{"compound": "Ba2CaWO6(101) on GeSb2Te4(0001)", "method": "r2SCAN+rVV10", "W_sep [J m-2]": 0.40, "minimum interfacial distance [Å]": 3.13, "interface dipole [eV]": -1.22}